According to HSE06, a F_{S} center in monoclinic AgZnGaS₃ in Cm (on the 2a site, fractional coordinates 0.5, 0, 0.7) has a transition level ε(+/-) measured from the VBM of 1.70 eV and a transition level ε(+/-) measured down from the CBM of 0.23 eV.
At the r2SCAN level, the (10-12) facet of hexagonal SrCuAs in P6₃/mmc (top layer CuAs, then 2 Sr, from the bulk band edges) shows an electron affinity of 2.8 eV.
According to HSE06, the (100) facet of monoclinic Ca₃Ga₂P₄ in C2/c (top layer half a plane of Ca, then P, from the bulk band edges) has an ionization potential of 2.5 eV.
According to r2SCAN with HSE06 band edges, interstitial O in MgTe2O5 in Pbcn (remark: further charges may be stable) has a number of unpaired electrons per defect of charge 0 of 0.00, a number of unpaired electrons per defect of charge -1 of 1 and a number of unpaired electrons per defect of charge -2 of 0.00.